Computed values

compound & symmetry & case & theory & result & lab value \\
\hline
ZnAl$_2$SnN$_4$ & I$\bar{4}$2m & - & DD-r²SCANH with spin-orbit coupling & computed electronic band gap 3.41 eV & - \\
pyrargyrite (silver thioantimonite) & - & - & DD-RSH-CAM with spin-orbit coupling & computed electronic band gap 1.68 eV & band gap = 1.77 eV (single crystal, thermal gap from intrinsic conductivity, conductivity vs temperature) \\
V3W & R-3m & (02-21) surface & PBEsol & vacuum work function 4.88 eV & - \\
CsMnCrF$_7$ & C2 & - & r²SCAN+U & shear modulus of elasticity 28 GPa; Young's modulus of elasticity 69 GPa & - \\
WB3 & P-3m1 & (01-11) surface & r2SCAN & vacuum work function 5.09 eV & - \\
MgIn$_2$P$_4$ & I$\bar{4}$2d & - & HSE06 & N$_v$*K* for holes (HSE06) 5.4; hole mass m$_h$ along the lowest-mass direction with the HSE06 hybrid functional 0.58 m_e; largest eigenvalue of the HSE06 hole effective mass tensor 2.08 m_e; smallest HSE06 direct gap between the top two valence bands near the band edge 0.01 eV; assured HSE06 complexity factor for holes 5.4; assured m*$_{DOS}$,h (HSE06) 3.42 m_e & - \\
Be$_6$SiO$_8$ & Cmc2$_1$ & - & Boltzmann equation in r²SCAN & Wigner coherence term as a fraction of the total lattice thermal conductivity at 300 K (r2SCAN, Boltzmann transport) 0.71 %; κ$_{ph}$ anisotropy ratio (max/min, 300 K, r2SCAN-BTE) 1.84; lattice thermal conductivity along the least conductive direction at 300 K (r2SCAN) 67.6 W m⁻¹ K⁻¹; mean relative phonon linewidth at 300 K (BTE, r2SCAN) 0.25 %; direction-averaged lattice contribution to the thermal conductivity at 300 K from Boltzmann transport theory at the r2SCAN level 91.25 W m⁻¹ K⁻¹ & - \\
DyNiCuSi2 & P4/nmm & - & r2SCAN & density 7.56 g cm⁻³; energy relative to competing phases -10 meV per atom; N(E$_F$) 0.29 per eV per atom & - \\